ZnGeN2 (space group P3m1) by DFT-PBE => lowest optical phonon at the zone centre (negative if imaginary) 118.9 cm⁻¹
LiCo2AlO4 (space group C2/m) by rigid-ion Morse (force field) => lowest optical phonon at the zone centre (negative if imaginary) 131.3 cm⁻¹
LaSi (space group Cmcm), lattice fixed to that of YbSi by DFT-r2SCAN => lowest optical phonon at the zone centre (negative if imaginary) 109.7 cm⁻¹
PbZrO3 (space group Amm2), under uniaxial strain of -0.75% in the [010] direction by DFT-PBEsol => lowest optical phonon at the zone centre (negative if imaginary) -69.29 cm⁻¹
LaIrP (space group I4_1md) by PET-OMAD-S (machine-learned potential) => lowest optical phonon at the zone centre (negative if imaginary) -26.88 cm⁻¹
SnPbSi2O8 (space group Pm) by MACE-MPA-0 (machine-learned potential) => lowest optical phonon at the zone centre (negative if imaginary) 98.39 cm⁻¹
VTiCN (space group P4/mmm) by PET-OMAD-S (machine-learned potential) => lowest optical phonon at the zone centre (negative if imaginary) 228.8 cm⁻¹
Te (space group P3_121) by RPBE => lowest optical phonon at the zone centre (negative if imaginary) 83.51 cm⁻¹
PbTiO2Te (space group P4/mmm) by DFT-r2SCAN => lowest optical phonon at the zone centre (negative if imaginary) -440.1 cm⁻¹
CoRu (space group Cmme) by PET-OMat-S (machine-learned potential) => lowest optical phonon at the zone centre (negative if imaginary) -183.7 cm⁻¹
Sr3NBi (space group Pm-3m) by PET-OMAD-S (machine-learned potential) => lowest optical phonon at the zone centre (negative if imaginary) 71.61 cm⁻¹
ordered SrHf0.5Ti0.5O3 (space group I4/m) by DFT-PBEsol => lowest optical phonon at the zone centre (negative if imaginary) -28.21 cm⁻¹